First-principles data

Compound & Symmetry & Method & Remark & Calculated E_gap [eV] \\
\hline
BaCu₁₀MnSb₄S₁₃ & No. 42 & HSE06 hybrid DFT & - & 1.62 \\
ScHfO₃(OH) & No. 14 & r2SCAN meta-GGA & - & 4.36 \\
Pd₃Ge₂ & No. 62 & r2SCAN meta-GGA & - & 0.00 \\
wurtzite BSb & - & HSE06 hybrid DFT & - & 1.35 \\
Tc₃GeAs₆ & No. 166 & HSE06 hybrid DFT & - & 1.02 \\
Rb₂AcF₅ & No. 63 & PBE0 & - & 8.19 \\
Cs₃ErAs₂ & No. 72 & HSE06 hybrid DFT & 4f levels left out & 1.19 \\
Th₅Be₄Ga₂Si₅ & No. 156 & r2SCAN meta-GGA & - & 0.00 \\
LiMgScTe₃ & No. 182 & r2SCAN+rVV10 & - & 1.05 \\
Mg2CdO3 & C2/m & r2SCAN+rVV10 & - & 2.72 \\
Y₂TaAlC₂ & No. 194 & r2SCAN meta-GGA & - & 0.00 \\
MgFeRu₃Os₂Al₂Si₇ & No. 2 & HSE06 hybrid DFT & - & 0.83 \\